## gas-phase reaction SnI2 → SnI + I
PBE0-D3(BJ) results
initial-state Sn-I bond length for the ligand that is lost: 2.729 Å
total Wiberg-Mayer bond order to the leaving ligand: 1.11
relaxed force constant of the cleaved bond, before cleavage: 133 N/m
Σq_Bader over the atoms of the leaving ligand, reactant state: -0.46 e
electronic dissociation energy to unrelaxed fragments: 304 kJ mol⁻¹